Calculated properties

amorphous InGaZnO4 of low density (5.53 g/cm³), O atom (bonded to 1 Ga and 2 Zn; 2.67 Å from the defect) at an O vacancy (charge 0; the missing O was bonded to 1 In, 1 Ga and 1 Zn; nearest metals Zn at 1.4 Å, Ga at 1.7 Å, In at 1.9 Å, Zn at 2.8 Å and Zn at 3.4 Å) by DFT (r2SCAN) (remark: not checked against measurements; a learned potential made the glass; with the core hole its sign may differ) => O 1s BE shift (initial state only) vs. mean O BE of the defect-free film -0.24 eV, O 1s binding energy shift in the initial-state approximation, relative to the same atom without the defect 0.15 eV